low-density amorphous InGaZnO₄ (5.24 g/cm³), O atom (neighbours Ga at 1.86 Å (which has 3 O), Ga at 1.88 Å (4 O), In at 2.24 Å (6 O); 3.08 Å from the defect) at an O vacancy (charge +1; the missing O was bonded to 1 Ga and 2 Zn; nearest metals Ga at 1.9 Å, Zn at 2.3 Å, Zn at 2.3 Å, Zn at 3.1 Å and In at 3.7 Å); DFT (r2SCAN) (remark: a learned potential made the glass; this form is never the stable one in HSE06); net s spin on the atom (in its PAW sphere): 0.009 electrons; net p spin on the atom (in its PAW sphere): 0.042 electrons